Simulation summary

Task: estimate the optB88-vdW//rev-vdW-DF2 result for Al(CH2CHCH2)Cl2 adsorbed on Al/Rh-terminated RhAl(110) (remark: the same calculation in rev-vdW-DF2 missed its lab check).
Answer: adsorption energy (negative if bound) -2.48 eV and formation energy (against Al(s), CH4(g), HCl(g) and H2(g)) -1.51 eV

Q: What does rev-vdW-DF2//r2SCAN+rVV10 give for PhSH adsorbed on β-Si3N4(0001) with 6.0 NH2 and 6.0 NH per nm² (coverage 0.67 per nm², intact) (remark: not checked against measurements)?
A: The adsorption energy (negative if bound) is -0.49 eV.

Q: What does rev-vdW-DF2 give for Hhfac adsorbed on Rh(111) (Hhfac: hexafluoroacetylacetone (enol)) (remark: this method missed its lab check)?
A: The adsorption energy (negative if bound) is -1.90 eV and the formation energy (against H2O(g), CH4(g), HF(g) and H2(g)) is 7.85 eV.

Task: estimate the r2SCAN+rVV10 result for MeNH2 adsorbed on bare anatase TiO2(101) (coverage 0.86 per nm², intact).
Answer: adsorption energy (negative if bound) -1.47 eV